Calculated properties

Calculations on CaMgSi [Pnma] with DD-r2SCANH yield an excess of the smallest direct bandgap over the fundamental bandgap at the DD-r2SCANH level of 0.00 eV.